Calculated properties

compound	symmetry	theory	enthalpy of formation [eV atom⁻¹]
CaO4Y2	#227	HSE06 hybrid DFT	-3.47
Mn2Fe4Ga2C	P4/mmm	r2SCAN meta-GGA	-0.09
Rh3Zn4	R-3	r2SCAN meta-GGA	-0.45
kesterite Cu2ZnSiS4	I-4	HSE06+D3	-0.70
Au4CaPd2	#139	DFT (PBEsol)	-0.41
MnIrS4	P21/c	r2SCAN meta-GGA	-0.54
FeGa2Se4	#164	r2SCAN+rVV10	-0.58
Hg4Se5Zn	#160	r2SCAN+rVV10	-0.33